Computed values

Q: What does r2SCAN give for the Ti$_{3}$W$_{13}$(111) surface (Amm2, orthorhombic)?
A: The specific surface energy is 3.21 J/m².

Q: What does r2SCAN+rVV10 give for monoclinic ErO(OH)?
A: The formation enthalpy is -2.98 eV atom⁻¹.

Task: estimate the r2SCAN result for Zr$_{5}$TaC$_{6}$ (C2/m, monoclinic).
Answer: magnetic moment per atom 0.00 μB per atom

Task: estimate the HSE06 result for Hg$_{2}$GeO$_{4}$ (Pnma, orthorhombic).
Answer: calculated E$_{g}$ 1.60 eV

Q: What does DD-RSH-CAM with spin-orbit coupling give for CuHg$_{2}$AlS$_{4}$ (I$\bar{4}$, tetragonal)?
A: The calculated DD-RSH-CAM direct–fundamental gap difference E$_{g}$,dir − E$_{g}$ is 0.00 eV.

Q: What does DD-RSH-CAM with spin-orbit coupling give for CaPbTeO6 (P312)?
A: The calculated E$_{g}$ is 4.86 eV.

Q: What does r2SCAN give for RaSiO3 (Pm-3m)?
A: The lowest hole effective mass in any crystal direction is 1.23 m₀, the hole effective mass in the heaviest direction is 1.23 m₀, the splitting between the spin-up and spin-down valence band maxima is 0.00 eV and the energy separation to the next band at the valence band maximum is 0.00 eV.

Q: What does r2SCAN+rVV10 give for Bi$_{2}$Sn$_{2}$Se$_{5}$ (P$\bar{3}$m1, trigonal)?
A: The ρ is 6.90 g cm⁻³, the energy above the convex hull of competing phases is 18 meV per atom and the cohesive energy is 3.28 eV atom⁻¹.
In the lab, Bi2Sn2Se5 (orthorhombic) shows a density of 6.7046 g/cm³ (calculated from X-ray cell).

Task: estimate the r2SCANh result for LaCrSbO$_{6}$ (Cc, monoclinic).
Answer: formation enthalpy -2.44 eV atom⁻¹

Q: What does r2SCAN+rVV10, from the Fermi surface give for SrIrAs (P213)?
A: The mean plasma frequency is 2.59 eV.

Q: What does r2SCAN give for the Na$_{2}$Sn$_{3}$O$_{7}$(100) surface (Pnma, orthorhombic)?
A: The specific surface energy is 0.96 J/m².

Q: What does r2SCAN+rVV10 give for HgPd2Te3 (P-3m1)?
A: The formation enthalpy is -0.34 eV atom⁻¹.

Task: estimate the r2SCAN result for Zr2Au (I4/mmm).
Answer: electron mean free path–resistivity product λρ_0 20.3 10⁻¹⁶ Ω m², resistivity times electron mean free path along the axis where the product is smallest 19.6 10⁻¹⁶ Ω m², ρλ along the worst axis 21.6 10⁻¹⁶ Ω m² and current spin polarisation (positive for majority spin) 0.00 %

Task: estimate the Boltzmann equation in r2SCAN, with As's mass set to 31 result for Zn$_{2}$Ge$_{2}$AsP$_{3}$ (C2, monoclinic) (temperature: 300, mass of: As, mass: 31.0).
Answer: orientation-averaged phonon thermal conductivity at 300 K from the Boltzmann transport equation using r²SCAN and a modified mass for one element 37.21 W/m-K, lattice thermal conductivity along the most conductive direction at 300 K (BTE, r2SCAN, atomic mass of one element changed) 39.22 W/m-K, smallest principal component of the lattice thermal conductivity tensor at 300 K from the Boltzmann transport equation with r²SCAN and a modified mass for one element 34.58 W/m-K, r2SCAN-BTE phonon thermal conductivity anisotropy factor (highest/lowest direction) at 300 K after changing the atomic mass of one element 1.13, r2SCAN BTE isotope-pure κ$_{ph}$ at T = 300 K, averaged over directions, with one element assigned a different mass 40.37 W/m-K and r²SCAN BTE mode-averaged phonon linewidth normalized by frequency at 300 K with mass substitution on one element 0.70 %

Q: What does r2SCAN give for Ni$_{7}$PtSi$_{8}$ (P$\bar{1}$, triclinic)?
A: The shear modulus G is 91 GPa and the Young's modulus is 233 GPa.

Q: What does r2SCAN+rVV10 give for the (103) surface of Hf2Sn (Pnma)?
A: The specific surface energy is 1.93 J/m².

Task: estimate the r2SCAN result for Ti3Pd4 (I4/mmm).
Answer: cell volume per atom 15.5 A^3/atom

Q: What does r2SCAN+rVV10 give for BiAsTe$_{3}$ (P2$_{1}$/m, monoclinic)?
A: The incompressibility is 30 GPa.

Task: estimate the r2SCAN+rVV10 result for the (010) surface of Ge4TeSe3 (Pmn21).
Answer: specific surface energy 0.35 J/m²

Task: estimate the r2SCAN result for TiGeSi (C2/c, monoclinic).
Answer: magnetic moment per atom 0.00 μB per atom

Task: estimate the r2SCAN result for the Nb$_{4}$AlC$_{3}$ MAX phase(10$\bar{1}$0) surface.
Answer: specific surface energy 2.11 J/m²

Q: What does r2SCAN+D4 give for Sb4SiTe7 (P-3m1)?
A: The incompressibility is 30 GPa.

Q: What does r2SCAN+rVV10 give for the Pb$_{3}$Te$_{4}$(01$\bar{1}$5) surface (R$\bar{3}$m, rhombohedral)?
A: The work function Φ is 4.51 eV.

Q: What does r2SCAN give for Hf5C4N (C2/m)?
A: The incompressibility is 253 GPa.

Task: estimate the r2SCAN+rVV10 result for Bi4GeTe7 (P-3m1).
Answer: ρ 7.44 g cm⁻³, energy above the convex hull of competing phases 11 meV per atom and cohesive energy 2.87 eV atom⁻¹
In the lab, it shows a density of 7.638 g/cm³ (trigonal, from X-ray cell).

Task: estimate the r2SCAN+rVV10 result for the (011) surface plane of (XeF$_{2}$)(N$_{2}$O$_{4}$) (P$\bar{1}$, triclinic).
Answer: IP 7.59 eV

Q: What does r2SCAN+rVV10 give for Ca$_{3}$Bi$_{4}$ (Cmcm, orthorhombic)?
A: The incompressibility is 40 GPa.

Q: What does Meep, on r2SCAN give for LuY3N4 (Cmmm) (gap: own, wavelength: 365, period: 100, width: 30, height: 150)?
A: The wire-grid PER at 365 nm is 11.9 dB and the wire-grid polarizer transmittance at 365 nm is 75 %.

Task: estimate the strained cells' levels (r2SCAN, without spin-orbit coupling) result for LiBC (P63/mmc).
Answer: deformation potential constant E$_{1}$ for electrons 2.3 eV

Task: estimate the r2SCAN result for Sm$_{9}$Ga$_{4}$ (I4/m, tetragonal).
Answer: incompressibility 51 GPa

Q: What does r2SCAN give for the Sr$_{3}$Pd$_{2}$P$_{3}$(130) surface (Cmcm, orthorhombic)?
A: The specific surface energy is 0.78 J/m².

Task: estimate the r2SCAN result for LaCu4Al (Cmmm).
Answer: shear modulus G 44 GPa and Young's modulus 115 GPa